DFT results

titanium-doped o-HfO2 (Pbcn), dopant content 6.25% of cation sites, coherent with the (001) plane of the polar phase at +1% biaxial strain, in its own most stable orientation, one SQS supercell (Hf30Ti2O64) by r2SCAN (remark: not checked against measurements) -> min(a_pc, b_pc, c_pc) 5.061 Å, intermediate pseudo-cubic cell parameter 5.295 Å, longest cell edge in the pseudocubic setting 5.568 Å
antipolar Pbca-HfO2 with 12.5% of the host cations replaced by aluminum and 3.12% of the oxygen sites left vacant to compensate, coherent with the (111) plane of the polar phase at 0% biaxial strain, in its own most stable orientation, one SQS supercell (Hf28Al4O62) by r2SCAN+rVV10 (remark: not checked against measurements) -> min(a_pc, b_pc, c_pc) 4.968 Å, intermediate pseudo-cubic cell parameter 5.018 Å, longest cell edge in the pseudocubic setting 5.203 Å
antipolar o-ZrO2 (Pbca), epitaxial constraint: polar phase (101), biaxial strain -2%, orientation chosen by lowest energy for this phase by r2SCAN (remark: not checked against measurements) -> min(a_pc, b_pc, c_pc) 4.970 Å, intermediate pseudo-cubic cell parameter 5.086 Å, longest cell edge in the pseudocubic setting 5.265 Å
monoclinic (P21/c) ZrO2 with Sc on 3.12% of the cation sites and H on 1.56% of the anion sites, stress-free, one quasi-random Zr31ScO63H cell by LDA (remark: not checked against measurements) -> min(a_pc, b_pc, c_pc) 5.088 Å, intermediate pseudo-cubic cell parameter 5.173 Å, longest cell edge in the pseudocubic setting 5.243 Å
HfO2:La (monoclinic P21/c, La = 12.5% of cations, compensating V_O = 3.12% of O sites, adjacent cation planes ⊥ polar-phase b filled sequentially with La), supercell of Hf28La4O62, σ_ij = 0 for all components by LDA (remark: not checked against measurements) -> min(a_pc, b_pc, c_pc) 5.129 Å, intermediate pseudo-cubic cell parameter 5.168 Å, longest cell edge in the pseudocubic setting 5.253 Å
monoclinic P21/c Hf0.5Zr0.5O2 co-doped with Mg (6.25%) and Nb (12.5%) on the cation sublattice, σ = 0, single SQS configuration, Hf13Zr13Nb4Mg2O64 by PBEsol (remark: not checked against measurements) -> min(a_pc, b_pc, c_pc) 5.085 Å, intermediate pseudo-cubic cell parameter 5.166 Å, longest cell edge in the pseudocubic setting 5.266 Å
Ca,Nb co-doped antipolar orthorhombic Pbca HfO2 with 6.25% Ca and 12.5% Nb on the cation sites, σ = 0, single SQS configuration, Hf26Nb4Ca2O64 by PBEsol (remark: not checked against measurements) -> min(a_pc, b_pc, c_pc) 4.989 Å, intermediate pseudo-cubic cell parameter 5.052 Å, longest cell edge in the pseudocubic setting 5.220 Å
monoclinic (P21/c) Hf0.5Zr0.5O2 with Li on 6.25% of the cation sites and compensating vacancies on 4.69% of the O sites, stress-free, one quasi-random Hf15Zr15Li2O61 cell by HSE06 (remark: not checked against measurements) -> min(a_pc, b_pc, c_pc) 5.143 Å, intermediate pseudo-cubic cell parameter 5.160 Å, longest cell edge in the pseudocubic setting 5.306 Å
Mg-doped polar orthorhombic ZrO2 (Pca2₁) with Mg on 6.25% of cation sites and charge-compensating vacancies on 3.12% of O sites, coherent with the (111) plane of the polar phase at 0% biaxial strain, in its own most stable orientation, one SQS supercell (Zr30Mg2O62) by PBEsol (remark: not checked against measurements) -> min(a_pc, b_pc, c_pc) 5.043 Å, intermediate pseudo-cubic cell parameter 5.084 Å, longest cell edge in the pseudocubic setting 5.222 Å
Al/P co-doped tetragonal HfO2 (P42/nmc) with 9.38% Al and 9.38% P on the cation sites, σ = 0, single SQS configuration, Hf26Al3P3O64 by PBEsol (remark: not checked against measurements; the tetragonal cell is distorted, and is tetragonal only on average) -> min(a_pc, b_pc, c_pc) 5.022 Å, intermediate pseudo-cubic cell parameter 5.051 Å, longest cell edge in the pseudocubic setting 5.137 Å
HfO2 in the orthorhombic Pbcn structure with 3.12% Mg and 6.25% Ta substitution on the cation sublattice, σ = 0, single SQS configuration, Hf29Ta2MgO64 by r2SCAN+rVV10 (remark: not checked against measurements) -> min(a_pc, b_pc, c_pc) 4.884 Å, intermediate pseudo-cubic cell parameter 5.192 Å, longest cell edge in the pseudocubic setting 5.707 Å
antipolar orthorhombic (Pbca) ZrO2 with Sr on 6.25% of the cation sites and compensating vacancies on 3.12% of the O sites, clamped to the polar phase's (001) plane at -2% biaxial strain, in its own lowest orientation, one quasi-random Zr30Sr2O62 cell by r2SCAN+rVV10 (remark: not checked against measurements) -> min(a_pc, b_pc, c_pc) 4.965 Å, intermediate pseudo-cubic cell parameter 5.188 Å, longest cell edge in the pseudocubic setting 5.286 Å